Calculated properties

| compound | space group | system | method | remark | result |
|---|---|---|---|---|---|
| CuSiP₂ | I-42d | - | SG4 | - | density of states N(E) averaged over approximately EF ± 0.2 eV 0.530 states/eV per atom |
| Pd₃Cu₇ | C2/m | -1.2% strain applied along the [001] axis | LDA | - | density of states N(E) averaged over approximately EF ± 0.2 eV 0.311 states/eV per atom |
| Ir3AgCu4 | Pmm2 | - | SG4 | - | density of states N(E) averaged over approximately EF ± 0.2 eV 0.906 states/eV per atom |
| AuSbSn | R-3m | - | AM05 | - | density of states N(E) averaged over approximately EF ± 0.2 eV 0.392 states/eV per atom |
| Hf5MoNi4 | P4/mmm | on the lattice of Hf5MoRu4 | r2SCAN | - | density of states N(E) averaged over approximately EF ± 0.2 eV 0.908 states/eV per atom; isotropic shear modulus μ (Hill approximation) 42.24 GPa; Young's modulus E in the Hill approximation 114.2 GPa; second-order elastic constant C11 194.3 GPa; second-order elastic constant C12 107.0 GPa; second-order elastic constant C13 92.90 GPa |
| PtPdSi | Amm2 | uniaxial ε_[100] = +3%, ε⊥ = 0 | r2SCAN | - | density of states N(E) averaged over approximately EF ± 0.2 eV 0.217 states/eV per atom; ΔE vs. the undeformed cell 8.157 meV/atom; uniaxial tensile stress (negative in compression) 5.949 GPa |
| Y₃Ag₄Al₂ | C2/m | - | HSE06 | - | density of states N(E) averaged over approximately EF ± 0.2 eV 0.506 states/eV per atom |
| TiCo₂Si₆ | P-3m1 | - | TM | - | density of states N(E) averaged over approximately EF ± 0.2 eV 0.354 states/eV per atom |
| Sc₃TiO | Pm-3m | - | LDA | not the ground state | density of states N(E) averaged over approximately EF ± 0.2 eV 1.542 states/eV per atom |
| RhAl₂Cu₂ | P4/m | (001) plane strained biaxially by -1.5%, remaining dimensions unchanged | LDA (VWN) | - | density of states N(E) averaged over approximately EF ± 0.2 eV 0.402 states/eV per atom |
| TiCr5Ga2 | P-4m2 | -1.5% uniaxial strain along [100] | MS-PBEl | - | density of states N(E) averaged over approximately EF ± 0.2 eV 0.560 states/eV per atom |
| VRh₂ | I4/mmm | - | AM05 | - | density of states N(E) averaged over approximately EF ± 0.2 eV 1.165 states/eV per atom; Fermi velocity averaged over the Fermi surface 4.002 10⁵ m/s |
| Fe₂Pd₇ | P-31m | keeping the Fe₂Ni₇ lattice | r2SCAN | - | density of states N(E) averaged over approximately EF ± 0.2 eV 0.532 states/eV per atom; spin polarization near the Fermi level -54.64 %; maximum local spin moment 3.117 μ_B |
| SnReS₄ | C2/m | - | LDA | - | density of states N(E) averaged over approximately EF ± 0.2 eV 0.822 states/eV per atom; spin polarization near the Fermi level 18.10 %; maximum local spin moment 0.419 μ_B |
| Zr2SSe3 | Cm | - | r²SCAN+rVV10 | - | density of states N(E) averaged over approximately EF ± 0.2 eV 0.384 states/eV per atom |
| Pd3TeSSe4 | P3m1 | +1.5% biaxial strain in the (0001) plane | rev-vdW-DF2 | - | density of states N(E) averaged over approximately EF ± 0.2 eV 0.449 states/eV per atom; ΔE vs. the undeformed cell 3.578 meV/atom; mean in-plane stress σ∥ (positive = tensile) 1.880 GPa |